Simulation summary

Ga4NP2As in Cm, (010) surface, 5.6 Å film by LDA => E_vac − E_VBM 5.5 eV
SrIrCoO6(11-20) slab in P312, film 10.1 angstroms in thickness by HSE06 (remark: doubtful) => E_vac − E_VBM 7.0 eV
cuprite Cu2O(311) slab, film 5.1 angstroms in thickness by vdW-DF => E_vac − E_VBM 5.3 eV [observed: Cu2O (Pn-3m): ionisation energy = 5.15 eV (photoemission threshold)]
scheelite-type KTcO4 in I41/a, (001) surface, 6.3 Å film by PBEsol => E_vac − E_VBM 7.6 eV
Rb2AuCl in R-3m, (10-10) surface, 8.1 Å film by PBEsol => E_vac − E_VBM 3.1 eV
K2MnCl4Br2(101) slab in I4/mmm, film 22.6 angstroms in thickness by HISS => E_vac − E_VBM 7.7 eV
BaMg2O3(100) slab in Immm, film 5.3 angstroms in thickness by HSE06 => E_vac − E_VBM 4.9 eV
InAl2NAs2(010) slab in Cm, film 7.5 angstroms in thickness by r2SCAN+D3(BJ) => E_vac − E_VBM 5.3 eV
BaZn2Sb2(10-11) slab in P-3m1, film 10.5 angstroms in thickness by MGGAC => E_vac − E_VBM 4.0 eV
Ba2CaS3 in Immm, (100) surface, 8.6 Å film by sX-LDA => E_vac − E_VBM 4.6 eV
Hf2TiSe6, nanosheet by optB86b-vdW => E_vac − E_VBM 5.6 eV
LaBiO2Se(010) slab in P21/m, film 6.1 angstroms in thickness by r2SCAN+D4 => E_vac − E_VBM 4.5 eV